Computed values

Crystal  Symmetry  Functional  Result  measured
Ag2CdGeSe2S2  P1  MACE-MPA-0 (machine-learned potential)  shear modulus (Hill average) 13.51 GPa; Young's modulus (Hill average) 36.93 GPa; Poisson's ratio (Hill average) 0.367; longitudinal speed of sound in a polycrystal 3.566 km/s; transverse speed of sound in a polycrystal 1.635 km/s; elastic Debye temperature 186.2 K  -
TaPt intermetallic  #123  PET-OMat-S (machine-learned potential)  shear modulus (Hill average) 121.9 GPa; Young's modulus (Hill average) 311.7 GPa; elastic constant C11 473.3 GPa; elastic constant C12 81.65 GPa; elastic constant C13 137.6 GPa; elastic constant C33 453.2 GPa  -
GaAl2PAs2  I-4m2  LDA  shear modulus (Hill average) 44.23 GPa; Young's modulus (Hill average) 112.2 GPa; elastic constant C11 149.1 GPa; elastic constant C12 33.70 GPa; elastic constant C13 60.61 GPa  -
ZrSeH$_{2}$  #160  MACE-MPA-0 (machine-learned potential)  shear modulus (Hill average) 65.53 GPa; Young's modulus (Hill average) 156.2 GPa; elastic constant C11 194.6 GPa; elastic constant C12 59.15 GPa; elastic constant C13 22.90 GPa; elastic constant C33 168.3 GPa  -
B1 RbH  -  r²SCAN  shear modulus (Hill average) 8.73 GPa; Young's modulus (Hill average) 21.13 GPa; elastic constant C11 28.04 GPa; elastic constant C12 4.21 GPa; elastic constant C44 7.07 GPa; highest zone-centre vibration of the computed cell 587.9 cm⁻¹  -
CoNi$_{3}$ intermetallic  #166  PET-OMat-S (machine-learned potential)  shear modulus (Hill average) 97.13 GPa; Young's modulus (Hill average) 250.4 GPa; elastic constant C11 357.7 GPa; elastic constant C12 133.5 GPa; elastic constant C13 103.9 GPa; elastic constant C33 379.6 GPa  -
AlGaAsSb  #160  PET-OMAD-S (machine-learned potential)  shear modulus (Hill average) 30.98 GPa; Young's modulus (Hill average) 78.13 GPa; elastic constant C11 98.03 GPa; elastic constant C12 30.91 GPa; elastic constant C13 30.62 GPa; elastic constant C33 110.4 GPa  -
ZnHgSeTe  P3m1  Stillinger-Weber (force field)  shear modulus (Hill average) 17.35 GPa; Young's modulus (Hill average) 46.78 GPa; elastic constant C11 76.65 GPa; elastic constant C12 40.50 GPa; elastic constant C13 37.28 GPa; elastic constant C33 78.12 GPa  -
BeGePAs  #24  PET-OMAD-S (machine-learned potential)  shear modulus (Hill average) 51.31 GPa; Young's modulus (Hill average) 126.2 GPa; Poisson's ratio (Hill average) 0.229; longitudinal speed of sound in a polycrystal 5.872 km/s; transverse speed of sound in a polycrystal 3.480 km/s; elastic Debye temperature 434.8 K  -
Cs$_{3}$RbN$_{6}$I$_{2}$  #75  GGA-PBEsol  shear modulus (Hill average) 8.47 GPa; Young's modulus (Hill average) 21.42 GPa; highest zone-centre vibration of the computed cell 2089 cm⁻¹; energy of mixing from Rb2N3I and Cs2N3I in the P4/mbm structure 2.269 meV/atom; Poisson's ratio (Hill average) 0.265; longitudinal speed of sound in a polycrystal 2.568 km/s  -
CsAcF4  P4/mmm  PBEsol+SOC  shear modulus (Hill average) 23.33 GPa; Young's modulus (Hill average) 60.73 GPa; elastic constant C11 102.5 GPa; elastic constant C12 31.81 GPa; elastic constant C13 29.06 GPa  -
alpha-PbF2  Pnma  GGA-PBEsol  shear modulus (Hill average) 15.62 GPa; Young's modulus (Hill average) 42.55 GPa; energy relative to the fluorite structure 12.81 meV/atom; Poisson's ratio (Hill average) 0.362; longitudinal speed of sound in a polycrystal 2.892 km/s  PbF2 (fluorite, Fm-3m): longitudinal speed of sound = 3.43 km/s (polycrystal); PbF2 (phase not stated): shear modulus = 22.4 GPa, Poisson's ratio = 0.335; PbF2 (β, Fm-3m): Young's modulus = 60.6 GPa
ordered PbS$_{0.6}$Se$_{0.4}$  #166  SevenNet-l3i5 (machine-learned potential)  shear modulus (Hill average) 23.34 GPa; Young's modulus (Hill average) 60.54 GPa; elastic constant C11 78.88 GPa; elastic constant C12 30.16 GPa; elastic constant C13 39.87 GPa; elastic constant C33 69.61 GPa  -
tin platinum sulfide SnPt$_{3}$S$_{8}$  #164  rVV10  shear modulus (Hill average) 29.88 GPa; Young's modulus (Hill average) 74.58 GPa; elastic constant C11 170.5 GPa; elastic constant C12 51.67 GPa; elastic constant C13 26.24 GPa  -
Be$_{2}$AsN$_{3}$  #36  PET-OMAD-S (machine-learned potential)  shear modulus (Hill average) 141.5 GPa; Young's modulus (Hill average) 340.1 GPa; Poisson's ratio (Hill average) 0.202; longitudinal speed of sound in a polycrystal 9.381 km/s; transverse speed of sound in a polycrystal 5.734 km/s; elastic Debye temperature 917.2 K  -
In$_{3}$Al$_{3}$NP$_{5}$  #156  PET-OMat-S (machine-learned potential)  shear modulus (Hill average) 39.04 GPa; Young's modulus (Hill average) 99.98 GPa; elastic constant C11 133.3 GPa; elastic constant C12 48.71 GPa; elastic constant C13 41.51 GPa; elastic constant C33 153.3 GPa  -